Simulation summary

[HSE06-D3(BJ)//r2SCAN+rVV10 with a ωB97M-V cluster correction] α-cristobalite SiO2(101) with 4.9 single silanols per nm², etch step (*O)2TiF2 + HF(g) + H2O(g) → (*O)TiF3 + *OH + H2O(g) (HF breaking the Ti-O back bond, with H2O as the proton's relay; once the site has reacted with 1 HF; Ti in place of the reacting Si atom; the site also has a dative bond to *OH), 1.63 nm² cell (remark: not checked against measurements): E_coads (both molecules before reaction, negative when bound) = -1.27 eV, reaction energy from separated reactants to separated products = -0.38 eV, relative energy of the adsorbed product state (separated reactants = 0) = -0.84 eV, desorption energy E_des of the volatile product = 0.46 eV